DFT results

formula & space group & method & remark & magnetic moment per atom [Bohr magnetons per atom] \\
\hline
Li$_2$SrGeTe$_4$ & I$\bar{4}$2m & DFT-r2SCAN & - & 0.00 \\
Sr$_2$Pd$_4$In$_3$ & Cmce & DFT-r2SCAN & - & 0.00 \\
RbLaSi(CN$_2$)$_4$ & I$\bar{4}$ & r2SCAN+rVV10 & - & 0.00 \\
CaRuO4 & P-1 & DFT-r2SCAN & - & 0.00 \\
Ba3SrRe2O9 & P-3m1 & DFT-r2SCAN & - & 0.00 \\
δ-WN & P$\bar{6}$m2 & DFT-r2SCAN & - & 0.00 \\
HgCd4O5 & I4/m & DFT-r2SCAN & - & 0.00 \\
MgGaTi(PO4)3 & R3c & r2SCAN+U & - & 0.00 \\
Cr$_3$BO$_6$ & Pnma & DFT-r2SCAN & the magnetic order is undecided & 0.00 \\
Li7SbO6 & R3 & r2SCANh & - & 0.00 \\
Sr$_3$Ga$_4$O$_9$ & P$\bar{1}$ & DFT-r2SCAN & - & 0.00 \\
La$_6$OsO$_{12}$ & R$\bar{3}$ & DFT-r2SCAN & the magnetic order is undecided & 0.11 \\